Calculated properties

1. LuScCu2Si2 (space group P-3m1), (1+1) SL: r2SCAN volume per atom 17 A^3/atom
2. GaTeSiAs, free-standing 2D crystal, bilayer, 180° twist, Te on top of As: rev-vdW-DF2 (remark: doubtful) electron affinity χ 4.8 eV